Simulation summary

1. Mo₄FeB₃ (114) surface [I4/mcm]: r2SCAN surface energy 3.35 J m⁻²